DFT results

crystal & case & method & remark & log10 of the high-pressure rate constant in s⁻¹ (200 °C) & log10 of the high-pressure rate constant in s⁻¹ (300 °C) & log10 of the high-pressure rate constant in s⁻¹ (400 °C) \\
\hline
gas-phase reaction V(NHtBu)4 → V(NH2)(NHtBu)3 + Me2C=CH2 & - & transition-state theory on r²SCAN-D4//PBE0-D3(BJ) & not checked against measurements & -16.4 & -11.2 & -7.6 \\
gas-phase reaction GaH2I → GaH + HI & - & transition-state theory on PBE0-D3(BJ) & not checked against measurements; the saddle lies below the separated products & -6.6 & -3.0 & -0.5 \\
gas-phase reaction TeH(NEt2) → TeH(NHEt) + C2H4 & - & transition-state theory on CCSD(T)//PBE0-D3(BJ) & not checked against measurements & -15.2 & -10.2 & -6.6 \\
gas-phase reaction Ti(NiPr2)4 → Ti(NHiPr)(NiPr2)3 + propene & - & transition-state theory on ωB97M-V//PBE0-D3(BJ) & not checked against measurements & -18.1 & -12.5 & -8.6 \\
gas-phase reaction GaH2(OiPr) → GaH3 + Me2CO & - & transition-state theory on ωB97M(2)//PBE0-D3(BJ) & not checked against measurements; the saddle lies below the separated products & -0.1 & 2.2 & 3.8 \\
gas-phase reaction ZnH(hmds) → Zn + SiMe3(NHSiMe3) & hmds: bis(trimethylsilyl)amido & transition-state theory on CCSD(T)//PBE0-D3(BJ) & not checked against measurements & -17.3 & -11.9 & -8.1 \\
gas-phase reaction GaH2(NiPr2) → GaH + HNiPr2 & - & transition-state theory on PBE0-D3(BJ) & not checked against measurements & -12.3 & -7.8 & -4.6 \\
gas-phase reaction GeMe3(iPr) → GeHMe3 + propene & - & transition-state theory on CCSD(T)//PBE0-D3(BJ) & not checked against measurements & -31.1 & -23.3 & -17.8 \\
gas-phase reaction Sn(NEt2)4 → SnH(NEt2)3 + EtN=CHMe & - & transition-state theory on PBE0-D3(BJ) & not checked against measurements & -9.7 & -5.7 & -2.9 \\
gas-phase reaction Hf(NiPr2)(OMe)3 → Hf(NHiPr)(OMe)3 + propene & - & transition-state theory on ωB97M(2)//PBE0-D3(BJ) & not checked against measurements & -18.3 & -12.8 & -8.9 \\
the gas-phase reaction BH2(SMe) → BH + MeSH & - & transition-state theory on CCSD(T)//PBE0-D3(BJ) & not checked against measurements; the saddle lies below the separated products & -32.0 & -24.0 & -18.4 \\
gas-phase reaction Ge(nPr)Cl3 → GeHCl3 + propene & - & transition-state theory on PBE0-D3(BJ) & not checked against measurements & -22.6 & -16.3 & -11.8 \\
the gas-phase reaction SiF3(NiPr2) → SiF3(NHiPr) + propene & - & transition-state theory on r²SCAN-D4//PBE0-D3(BJ) & not checked against measurements & -15.2 & -10.2 & -6.6 \\
the gas-phase reaction InH2(NHMe) → InH + MeNH2 & - & transition-state theory on PBE0-D3(BJ) & not checked against measurements & -7.8 & -4.1 & -1.5 \\
gas-phase reaction GaCl2(NHEt) → GaCl2(NH2) + C2H4 & - & transition-state theory on ωB97M-V//PBE0-D3(BJ) & not checked against measurements & -22.1 & -15.9 & -11.5 \\
the gas-phase reaction BiH2(iBu) → BiH + isobutane & - & transition-state theory on PBE0-D3(BJ) & not checked against measurements; the products need a change of spin & -2.5 & 0.3 & 2.3 \\